Computed values

At the PET-OMat-S (machine-learned potential) level, the point defect Sb_{Sn} in tetragonal MgTl2SnS4 (space group I-42m) (substituted fraction x = 1/4) shows a substitutional energy of 1.38 eV. At the r2SCAN level, the point defect Na_{Rb} in orthorhombic RbKPdBr4 (space group Pmmm) (substituted fraction x = 1/8) shows a substitutional energy of 0.79 eV. According to r2SCAN, Nb substituting for Ti in TiTaCr4 (space group F-43m) (1 in 4) has a substitutional energy of 0.28 eV. At the PET-OMat-S (machine-learned potential) level, Y substituting for Np in NpCuPO (space group P4/nmm) (1 in 8) shows a substitutional energy of -1.16 eV. At the PBEsol level, the point defect Lu_{Ba} in monoclinic BaSrCa2Cu (space group P2/m) (substituted fraction x = 1/6) shows a substitutional energy of 1.10 eV. According to PBEsol, the point defect Au_{Ag} in tetragonal W4Ag (space group I4/m) (substituted fraction x = 1/5) has a substitutional energy of -0.66 eV. According to PET-OMat-S (machine-learned potential), the point defect Ca_{Sr} in monoclinic SrAl4O7 (space group C2/c) (substituted fraction x = 1/4) has a substitutional energy of 0.15 eV. At the r2SCAN level, the point defect La_{Sr} (13-fold site) in tetragonal BaSr3Zn2 (space group P4mm) (substituted fraction x = 1/12) (remark: doubtful) shows a substitutional energy of 0.02 eV. At the PBEsol level, the point defect Cu_{Fe} (8-fold site) in hexagonal Fe5Si3 (space group P63/mcm) (substituted fraction x = 1/20) shows a substitutional energy of 1.01 eV. According to SevenNet-l3i5 (machine-learned potential), the point defect B_{C} (site 4 of 6) in orthorhombic Ta4NbV3C8 (space group Pmm2) (substituted fraction x = 1/16) has a substitutional energy of 0.29 eV. According to PBEsol, Ti substituting for Zr in Hf3ZrO (space group R-3m) (1 in 7) has a substitutional energy of 0.18 eV. According to rev-vdW-DF2, I substituting for Te in HfTaSe3Te (space group P3m1) (1 in 4) (remark: doubtful: it includes the strain energy of another functional's geometry) has a substitutional energy of -0.67 eV. At the MACE-MPA-0+D3(BJ) (machine-learned potential) level, As substituting for Bi in Bi2Pt2O7 (space group Fd-3m) (1 in 8) shows a substitutional energy of 0.93 eV. According to r2SCAN+rVV10, Cd substituting for In (site 2 of 2) in SrLa5In4 (space group P4/mmm) (1 in 16) has a substitutional energy of 0.48 eV. At the PBEsol level, the point defect Zn_{Al} in tetragonal YGaAl2 (space group P4/mmm) (substituted fraction x = 1/16) shows a substitutional energy of 0.06 eV. According to PBEsol, In substituting for Pd (next to 4 Al and 8 Pd) in TaPd6Al (space group P4/mmm) (1 in 24) has a substitutional energy of 0.99 eV. According to r2SCAN, the point defect Sb_{Se} (3-fold site) in monoclinic Bi2Se3O10 (space group C2/c) (substituted fraction x = 1/6) has a substitutional energy of -0.39 eV. At the r2SCAN level, the point defect Ge_{Ga} in orthorhombic In3Ga2As3Sb2 (space group F222) (substituted fraction x = 1/6) shows a substitutional energy of 1.20 eV. According to PBEsol, the point defect In_{Pd} (site 2 of 2) in Ni3Ti-type TiPd3 (substituted fraction x = 1/36) has a substitutional energy of 0.83 eV. At the PBEsol level, the point defect Cd_{Fe} (next to 8 Fe) in cubic Fe11Si5 (space group Pm-3m) (substituted fraction x = 1/22) shows a substitutional energy of 2.48 eV. According to SevenNet-0 (machine-learned potential), the point defect H_{O} in delafossite CuAlO2 (space group R-3m) (substituted fraction x = 1/14) has a substitutional energy of 4.13 eV. According to PBEsol, As substituting for N in MgGeN2 (space group I-42d) (1 in 20) has a substitutional energy of 2.92 eV. At the r2SCAN level, the point defect Zr_{Hf} in rhombohedral HfTi4C5 (space group R-3m) (substituted fraction x = 1/4) shows a substitutional energy of 0.30 eV. According to PET-OMat-S (machine-learned potential), the point defect Sb_{Te} in tetragonal Li2MgGeTe4 (space group I-4) (substituted fraction x = 1/16) has a substitutional energy of 1.68 eV.